Sb incorporated on the Se sublattice (next to 4 Hg) in MgHg3Se2Te2 (Pmm2) (1 of 8 replaced) was studied in mBEEF, where its substitution energy E_sub equals 0.87 eV.
Ni incorporated on the Cu sublattice in UCuAs2 (P4/nmm) (1 of 8 replaced) was studied in DFT-HSE06 (remark: doubtful: it includes the strain energy of another functional's geometry), where its substitution energy E_sub equals -0.69 eV.
Within DFT-HSE06, Rb2PdF2Cl2 (Cmmm) (remark: doubtful) is found to have a calculated largest gap near E_F of 3.342 eV.
Within DFT (LDA), a (001)-oriented slab of ZrGe3 (thickness of about 10 Å, with substitution of the outermost Zr by Hf) is found to have an electron work function of 4.45 eV.
Within DFT-r2SCAN, Ni incorporated on the Li sublattice in Na2Li2RuO4 (C2/m) (1 of 6 replaced) (remark: not the ground state) is found to have a cell parameter a of 10.62 Å, a b-axis length of 3.184 Å, a c of 7.514 Å, an avg. dopant–NN distance (4 neighbors) of 1.956 Å and a volume change per atom of 1.231 %.
Within HISS, a free-standing 2D crystal of zirconium disulfide (R-3m) (number of layers: 3) is found to have an electron affinity (EA) of 5.23 eV.
a (11-20)-oriented CdHg3Se2Te2 surface (R3m) (8.9 Å slab) was studied in DFT-PBEsol, where its valence band maximum below the vacuum level equals 5.15 eV.
a (010)-oriented Ca5ZnO6 surface (C2/m) (5.0 Å slab) was studied in vdW-DF3-opt2 (remark: doubtful: it includes the strain energy of another functional's geometry), where its surface energy equals 1.75 J/m2.